formula; space group; system; method; result; experiment
Ba8SnW16O51(TeO3)7; Cm, monoclinic; -; r2SCAN; "mass per unit volume 6.65 g cm⁻³; energy relative to competing phases 13 meV atom⁻¹; cohesive energy (E_coh) 5.83 eV atom⁻¹"; -
Sr5Ge2N6; C2/c, monoclinic; -; r2SCAN; "mass per unit volume 4.87 g cm⁻³; energy relative to competing phases -21 meV atom⁻¹; cohesive energy (E_coh) 4.29 eV atom⁻¹"; -
YP5; P21/m, monoclinic; -; r2SCAN; "mass per unit volume 3.30 g cm⁻³; cohesive energy (E_coh) 4.16 eV atom⁻¹"; -
CaCu6Ge2; P4/mmm; -; r²SCAN+rVV10; "mass per unit volume 7.19 g cm⁻³; energy relative to competing phases 51 meV atom⁻¹; cohesive energy (E_coh) 4.09 eV atom⁻¹; D(EF) 0.28 per eV per atom"; -
pyroxene NaGe2VO6; -; -; r²SCAN+U; "mass per unit volume 4.52 g cm⁻³; energy relative to competing phases -21 meV atom⁻¹"; -
Sr2Pt7Ga12; P-6, hexagonal; -; r2SCAN; "mass per unit volume 10.74 g cm⁻³; energy relative to competing phases 20 meV atom⁻¹; cohesive energy (E_coh) 4.43 eV atom⁻¹; D(EF) 0.27 per eV per atom"; -
Sr3CuZn3; C2/m, monoclinic; -; r2SCAN; "mass per unit volume 4.52 g cm⁻³; energy relative to competing phases 24 meV atom⁻¹; cohesive energy (E_coh) 2.12 eV atom⁻¹; D(EF) 0.70 per eV per atom"; -
LaCuOS; P4/nmm; -; r2SCAN; "mass per unit volume 6.17 g cm⁻³; energy relative to competing phases -22 meV atom⁻¹; cohesive energy (E_coh) 5.67 eV atom⁻¹"; density 6.14 g/cm³ (measured density)
PtSnSe; P213, cubic; -; r2SCAN; "mass per unit volume 10.34 g cm⁻³; energy relative to competing phases 7 meV atom⁻¹; cohesive energy (E_coh) 4.46 eV atom⁻¹"; -
alpha-MoSi2; -; -; r2SCAN; "mass per unit volume 6.30 g cm⁻³; cohesive energy (E_coh) 5.46 eV atom⁻¹; D(EF) 0.068 per eV per atom"; density 6.3 g/cm³ (theoretical (full) density)
Tb2SnTe; R-3m, rhombohedral; -; HSE06; "mass per unit volume 7.76 g cm⁻³; energy relative to competing phases 15 meV atom⁻¹"; -
V3CP; Cmcm, orthorhombic; -; r2SCAN; "mass per unit volume 5.81 g cm⁻³; energy relative to competing phases 11 meV atom⁻¹; cohesive energy (E_coh) 5.80 eV atom⁻¹; D(EF) 0.69 per eV per atom"; -
hexagonal perovskite Ba5Ta4O15; -; -; r²SCAN+rVV10; "mass per unit volume 8.04 g cm⁻³; energy relative to competing phases -55 meV atom⁻¹; cohesive energy (E_coh) 7.02 eV atom⁻¹"; -
Na2CdSn; P63/mmc; -; optB86b-vdW; "mass per unit volume 4.22 g cm⁻³; energy relative to competing phases -33 meV atom⁻¹; D(EF) 0.09 per eV per atom"; -
Ni2BiTe; P-6m2, hexagonal; -; PBEsol; "mass per unit volume 10.33 g cm⁻³; energy relative to competing phases 0 meV atom⁻¹; D(EF) 0.68 per eV per atom"; -
Sr2FePdO6; I4/m, tetragonal; -; r2SCAN; "mass per unit volume 6.13 g cm⁻³; energy relative to competing phases 39 meV atom⁻¹; cohesive energy (E_coh) 4.86 eV atom⁻¹; D(EF) 0.18 per eV per atom"; -
Cu3AsTe4; I-42m, tetragonal; -; PBEsol; "mass per unit volume 6.23 g cm⁻³; energy relative to competing phases 46 meV atom⁻¹; D(EF) 0.36 per eV per atom"; -
rock-salt BaTe; Fm-3m; no spin; r2SCAN; "mass per unit volume 4.99 g cm⁻³; cohesive energy (E_coh) 4.27 eV atom⁻¹"; BaTe (Fm-3m): density 5.13 g/cm³ (298 K), cohesive energy 707 kJ/mol, or 3.66 eV per atom (heats of formation)
MnAu2; I4/mmm; -; r2SCAN; "mass per unit volume 14.84 g cm⁻³; energy relative to competing phases -13 meV atom⁻¹; cohesive energy (E_coh) 3.66 eV atom⁻¹; D(EF) 0.32 per eV per atom"; density 15.33 g/cm³ (body-centred tetragonal, powder, Debye-Scherrer X-ray diffraction)
TmNb2B6; P6/mmm, hexagonal; -; r2SCAN; "mass per unit volume 7.87 g cm⁻³; energy relative to competing phases -2 meV atom⁻¹; D(EF) 0.21 per eV per atom"; -
Ca3Fe2Re2O12; P1, triclinic; -; r²SCAN+U; "mass per unit volume 5.83 g cm⁻³; energy relative to competing phases 29 meV atom⁻¹"; -
LaVSb3; Pbcm, orthorhombic; -; r²SCAN+rVV10; "mass per unit volume 7.13 g cm⁻³; energy relative to competing phases -1 meV atom⁻¹; cohesive energy (E_coh) 4.25 eV atom⁻¹; D(EF) 0.40 per eV per atom"; -
Ba4ZrRu3O12; R-3m, rhombohedral; -; r2SCAN; "mass per unit volume 6.70 g cm⁻³; energy relative to competing phases -8 meV atom⁻¹; cohesive energy (E_coh) 5.79 eV atom⁻¹"; -
CaTaRh2; P4/mmm; -; r2SCAN; "mass per unit volume 9.68 g cm⁻³; energy relative to competing phases -19 meV atom⁻¹; cohesive energy (E_coh) 5.76 eV atom⁻¹; D(EF) 0.68 per eV per atom"; -
KSnO2; P-1; -; r²SCAN+rVV10; "mass per unit volume 4.64 g cm⁻³; energy relative to competing phases 28 meV atom⁻¹; cohesive energy (E_coh) 4.29 eV atom⁻¹"; -
Mn11Si8; Pnma, orthorhombic; -; r2SCAN; "mass per unit volume 5.80 g cm⁻³; energy relative to competing phases 26 meV atom⁻¹; cohesive energy (E_coh) 4.17 eV atom⁻¹; D(EF) 0.40 per eV per atom"; -
C5A3 (Ca5Al6O14); -; -; r2SCAN; "mass per unit volume 3.06 g cm⁻³; energy relative to competing phases 0 meV atom⁻¹; cohesive energy (E_coh) 6.18 eV atom⁻¹"; density 3067 kg/m³ (X-ray density)
NdNiGe2; Cmcm, orthorhombic; -; r2SCAN; "mass per unit volume 7.80 g cm⁻³; energy relative to competing phases -34 meV atom⁻¹; D(EF) 0.42 per eV per atom"; -
Au4In3Sb; Pmm2, orthorhombic; -; r2SCAN; "mass per unit volume 12.05 g cm⁻³; energy relative to competing phases 32 meV atom⁻¹; D(EF) 0.33 per eV per atom"; -
CuTi4V7O28; P1, triclinic; -; r2SCAN; "mass per unit volume 2.81 g cm⁻³; energy relative to competing phases 99 meV atom⁻¹; cohesive energy (E_coh) 5.85 eV atom⁻¹"; -
InGaS3; P61, hexagonal; -; r²SCAN+rVV10; "mass per unit volume 3.99 g cm⁻³; energy relative to competing phases 6 meV atom⁻¹; cohesive energy (E_coh) 3.76 eV atom⁻¹"; -
PdTe2; P-3m1; -; r²SCAN+rVV10; "mass per unit volume 8.18 g cm⁻³; energy relative to competing phases -52 meV atom⁻¹; cohesive energy (E_coh) 3.50 eV atom⁻¹; D(EF) 0.47 per eV per atom"; density 8.33 g/cm³ (Cd(OH)2 (C6) type, single crystal, pycnometry)